Calculated properties

SOGGA11 gives Sn substituting for Si (next to 5 Si, 1 Ta and 4 W) in TaW2Mo2Si10 (I4/mmm) (5% Sn) a N(E) within ~0.4 eV of E_F of 0.186 states/eV per atom. r²SCAN+rVV10 predicts that vanadium on the In site in Nb3In intermetallic (Pm-3n) (1 of 8 replaced) has a N(E) within ~0.4 eV of E_F of 1.121 states/eV per atom. r²SCAN gives a neutral H interstitial in Zr2MoCu (Fm-3m) (32-atom cell) a largest host-atom relaxation distance of 0.197 Å. HISS predicts that Au substituting for Ag in Ca2Ag (I4/mmm) (1 in 9) has a N(E) within ~0.4 eV of E_F of 0.664 states/eV per atom. PET-MAD-S 1.6 (machine-learned potential) predicts that In2Se5 (indium selenide) (I4/m) has a bulk modulus of 21 GPa. GGA-PBEsol gives the (100) surface of LaCoGeN (P4/nmm) (9.6 Å film) a N(E) within ~0.2 eV of E_F of 0.584 states/eV per atom. r²SCAN gives a (001) slab of MgRhZn intermetallic (slab thickness of about 14 Å, indexed in the ordered cell, Mg atoms nearest the surface replaced with Ag) a N(E) within ~0.2 eV of E_F of 0.353 states/eV per atom. GGA-PBEsol gives TaAu5 intermetallic (C2/m) an E_f of -0.01 eV atom⁻¹. GGA-PBEsol gives a neutral H vacancy defect (1-fold site) in Cs3PdH5 (cesium palladium hydride) (P4/mbm) (supercell of 36 atoms) (remark: doubtful) a calculated max. energy gap near E_F of 0.618 eV. PBEsol+DMFT gives Co8Al3B (cobalt aluminum boride) (P422) a max. long-lived d moment (PM state) of 0.569 μB, a largest instantaneous d-shell magnetic moment of 1.493 μB and a quasiparticle mass enhancement 1/Z of 2.008. vdW-DF3-opt1 gives BeCdHgS3 (beryllium cadmium mercury sulfide) (P3m1) (remark: doubtful: it includes the strain energy of another functional's geometry) an E_f of -0.59 eV atom⁻¹. optB88-vdW gives Hf on the Ti site (site 4 of 5) in GeSi2Ti5 (Ama2) (1 of 20 replaced) a N(E) within ~0.4 eV of E_F of 0.713 states/eV per atom. r²SCAN predicts that Nb2Mn2FeAl (Cmcm) has an E_f of -0.16 eV atom⁻¹. DFT-LDA gives CsRbOsO4 (cesium rubidium osmium oxide) (I-4) a calculated E_g of 1.10 eV. r²SCAN+rVV10 gives O on the N site in Al2As2InN (Cm) (1 of 6 replaced) a N(E) within ~0.4 eV of E_F of 0.102 states/eV per atom. optB88-vdW predicts that La on the Sc site in LuScO3 (lutetium scandium oxide) (P63/mmc) (1 of 6 replaced) (remark: doubtful: it includes the strain energy of another functional's geometry) has a substitutional energy of 1.57 eV. HSE06+D3(BJ) predicts that an ultrathin sheet of InSnTe (indium tin telluride) (R-3m) (number of layers: 2) has a calculated min. direct gap of 0.717 eV. GGA-PBEsol gives a neutral W vacancy defect in Ta3W2Mo4 intermetallic (P-3m1) (36-atom simulation cell, with respect to the elemental phases) a formation energy of 4.83 eV. HSE predicts that a neutral O vacancy (site 4 of 5) in MgSn2O5 (Cmc21) (32-atom cell) has an average outward relaxation of the first-neighbor shell around the defect of -0.041 Å and a largest host-atom relaxation distance of 0.223 Å. HSE predicts that F4KO2OsRb (Cm) (remark: doubtful: two programs disagree under PBEsol) has an atomic volume of 16.5 Å³/atom. HISS gives a (11-20) slab of Mg3Pd intermetallic (thickness ≈ 12 Å) a calculated E_g of 0.00 eV. r²SCAN gives AsGa3In2P4 (Cm) a directional harmonic mean hole mass ⟨1/m_h*⟩⁻¹ of 0.200 mₑ. HSE gives Cd on the Sc site (site 2 of 2) in Sc3ZrGa12 intermetallic (P4/mmm) (1 of 6 replaced) (remark: doubtful) a N(E) within ~0.4 eV of E_F of 0.310 states/eV per atom. PET-OMAD-S (machine-learned potential) gives the (001) surface of LaPtGe2 (Cmcm) (8.8 Å film) a surface formation energy of 0.90 J/m^2.